| Compound | Space group | Case | Method | Electron effective mass [m_0] |
|---|---|---|---|---|
| Y3Lu3Ta2O14 | C2 | +1.2% shear strain between [010] and [001] | PBEsol | 1.18 |